Computed values

Task: estimate the DFT (PBEsol) result for trigonal HfTaC (P3m1, no. 156).
Answer: density of states within about 0.2 eV of the Fermi level 0.931 states/eV per atom and mean Fermi velocity 3.030 10⁵ m/s